According to DFT-LDA, SrAl2Te4 (space group P4/nbm) (-1% biaxial strain in the (110) plane) has a volume of 30.3 Å³/atom.

According to DSH, SrPtH2 (space group R-3m) (on the lattice of BaPtH2) has a calculated band gap of 2.58 eV.

At the r²SCAN level, TiV₂N (titanium vanadium nitride) (space group P4/nmm) shows a calculated band gap of 0.00 eV.

According to GGA-PBEsol, AuSnAs (gold tin arsenide) (space group R3m) has a volume of 28.9 Å³/atom.

According to MACE-MPA-0 (machine-learned potential), the La-Y-Cu-Al compound LaYCu₂Al₆ (space group Amm2) (in the unit cell of LaYCu₂In₆) has a lowest optical phonon at the zone centre (negative if imaginary) of 53.02 cm⁻¹.

According to HSE, Y₂Sc₂AlN₅ (yttrium scandium aluminum nitride) (space group Immm) has a calculated smallest direct gap of 1.759 eV.

According to MACE-MPA-0+D3(BJ) (machine-learned potential), Sr2AuBiO6 (space group C2/m) has a shear modulus (Hill average) of 29.16 GPa, a Young's modulus (Hill average) of 78.36 GPa, a Poisson's ratio (Hill average) of 0.344, a longitudinal speed of sound in a polycrystal of 4.078 km/s, a transverse speed of sound in a polycrystal of 1.991 km/s and an elastic Debye temperature of 268.3 K.

According to HSE12, Tl3Ga3SeS2Te3 (space group P1) has a calculated band gap of 0.89 eV.